{"formula": "ordered Ge₀.₅Si₀.₅O₂(100) slab", "sg": "Pmn2₁, #31", "case": "5.6-Å-thick slab", "xc": "HSE06@PBE", "electron affinity [eV]": 4.63}
{"formula": "Bi₂MgS₆Ti", "sg": "R3, #146", "case": "zinc replacing bismuth (ZnBi) (site 2 of 2), 1-in-6 replacement", "xc": "PBEsol0", "remark": "doubtful", "net spin moment of the cell [μB]": 0.500, "largest spin moment on one atom [μB]": 0.067}